CsKLi2O2 (space group Cm) (on the lattice of CsKIn2O2) was studied in PBEsol, where its lowest zone-center optical phonon frequency (negative if imaginary) equals 53.15 cm^-1.
Within PET-MAD-S 1.6 (machine-learned potential), WAl5 (space group R32) (+3.6% uniaxial strain along [1-100]) is found to have a lowest zone-center optical phonon frequency (negative if imaginary) of 141.1 cm^-1.